DFT results

We ran r2SCAN + T-matrix and Boltzmann transport on an Au dopant on an Al site (AuAl) in wurtzite AlN (charge +1, 3 unpaired electrons, no free-carrier scattering, averaged over directions) (remark: this method missed its lab check on dopants that give free carriers; the defect's scattering is probably a little low; leaves out scattering by the defect's spin or reorientation) and found that its defect concentration for a 10% reduction in lattice thermal conductivity at 300 K is 1.9e+18 cm^-3 and its defect concentration for a 50% reduction in lattice thermal conductivity at 300 K is 4.2e+19 cm^-3. When Nb on C's site in 4H-SiC (P63mc) (4H polytype, quasi-cubic (k) C site, charge +2, 1 unpaired electron, Nb relaxed off the site, no free-carrier scattering, averaged over directions) is calculated with r2SCAN + T-matrix and Boltzmann transport (remark: this method missed its lab check on dopants that give free carriers; the defect's scattering is probably a little low; leaves out scattering by the defect's spin or reorientation), the defect concentration for a 10% reduction in lattice thermal conductivity at 300 K is 1.4e+18 cm^-3 and the defect concentration for a 50% reduction in lattice thermal conductivity at 300 K is 2.8e+19 cm^-3. When a Mg dopant on a Zn site (MgZn) in zinc-blende ZnSe (neutral) is calculated with r2SCAN + T-matrix and Boltzmann transport (remark: this method missed its lab check), the defect concentration for a 10% reduction in lattice thermal conductivity at 300 K is 1.2e+20 cm^-3. We ran r2SCAN + T-matrix and Boltzmann transport on a B dopant on a Be site (BBe) in wurtzite BeO (charge +1, no free-carrier scattering, averaged over directions) (remark: this method missed its lab check on dopants that give free carriers; the defect's scattering is probably a little low) and found that its defect concentration for a 10% reduction in lattice thermal conductivity at 300 K is 2.2e+19 cm^-3 and its defect concentration for a 50% reduction in lattice thermal conductivity at 300 K is 4.2e+20 cm^-3. When B on a lattice site (BSi) in diamond cubic Si (Fd-3m) (charge -1, no free-carrier scattering) is calculated with PBEsol (partly with r2SCAN force constants) + T-matrix and Boltzmann transport (remark: the same calculation in r2SCAN missed its lab check on dopants that give free carriers), the defect concentration for a 10% reduction in lattice thermal conductivity at 300 K is 4.1e+19 cm^-3 and the defect concentration for a 50% reduction in lattice thermal conductivity at 300 K is 8.9e+20 cm^-3. We ran PBEsol (partly with r2SCAN force constants) + T-matrix and Boltzmann transport on Li at an interstitial site (Li_i) in diamond (C) (charge +1, no free-carrier scattering) (remark: the same calculation in r2SCAN missed its lab check on dopants that give free carriers; from a small supercell, whose images affect the defect strongly) and found that its defect concentration for a 10% reduction in lattice thermal conductivity at 300 K is 8.4e+18 cm^-3 and its defect concentration for a 50% reduction in lattice thermal conductivity at 300 K is 1.6e+20 cm^-3. We ran PBEsol (partly with r2SCAN force constants) + T-matrix and Boltzmann transport on Br on O's site in alpha-Al2O3 (R-3c) (charge +1, no free-carrier scattering, averaged over directions) (remark: the same calculation in r2SCAN missed its lab check on dopants that give free carriers; the defect's scattering is probably a little low) and found that its defect concentration for a 10% reduction in lattice thermal conductivity at 300 K is 2.5e+19 cm^-3 and its defect concentration for a 50% reduction in lattice thermal conductivity at 300 K is 4.1e+20 cm^-3. We ran PBEsol (partly with r2SCAN force constants) + T-matrix and Boltzmann transport on interstitial O in wurtzite GaN (P63mc) (charge +1, 1 unpaired electron, no free-carrier scattering, averaged over directions) (remark: the same calculation in r2SCAN missed its lab check on dopants that give free carriers; the defect's scattering is probably a little low; leaves out scattering by the defect's spin or reorientation; from a small supercell, whose images affect the defect strongly) and found that its defect concentration for a 10% reduction in lattice thermal conductivity at 300 K is 8.7e+18 cm^-3 and its defect concentration for a 50% reduction in lattice thermal conductivity at 300 K is 1.2e+20 cm^-3. We ran r2SCAN + T-matrix and Boltzmann transport on C on Hf's site in monoclinic HfO2 (P21/c) (charge -4, C relaxed off the site, like an interstitial beside a vacancy, no free-carrier scattering, averaged over directions) (remark: this method missed its lab check on dopants that give free carriers; the defect's scattering is probably a little low; the host's anharmonic force constants fit less well than usual) and found that its defect concentration for a 10% reduction in lattice thermal conductivity at 300 K is 1.6e+19 cm^-3 and its defect concentration for a 50% reduction in lattice thermal conductivity at 300 K is 2.3e+20 cm^-3. When interstitial Li in diamond-cubic Ge (Fd-3m) (charge +1, no free-carrier scattering) is calculated with HSE06 (partly with r2SCAN force constants) + T-matrix and Boltzmann transport (remark: the same calculation in r2SCAN missed its lab check on dopants that give free carriers), the defect concentration for a 10% reduction in lattice thermal conductivity at 300 K is 9.7e+19 cm^-3. We ran r2SCAN + T-matrix and Boltzmann transport on a Ti dopant on a Ga site (TiGa) in rhombohedral ZnInGaO4 (R3m) (ordered model, charge +1, no free-carrier scattering, averaged over directions) (remark: this method missed its lab check on dopants that give free carriers; the defect's scattering is probably a little low; the real, disordered material conducts heat much less well) and found that its defect concentration for a 10% reduction in lattice thermal conductivity at 300 K is 4.3e+20 cm^-3. When a vacancy on O's site in beta-Ga2O3 (C2/m) (threefold (two octahedral Ga neighbors) O site, charge +2, no free-carrier scattering, averaged over directions) is calculated with r2SCAN + T-matrix and Boltzmann transport (remark: this method missed its lab check on dopants that give free carriers; the defect's scattering is probably a little low; a lower structure may have been missed; this charge state may not be the stable one), the defect concentration for a 10% reduction in lattice thermal conductivity at 300 K is 1.8e+19 cm^-3 and the defect concentration for a 50% reduction in lattice thermal conductivity at 300 K is 2.9e+20 cm^-3.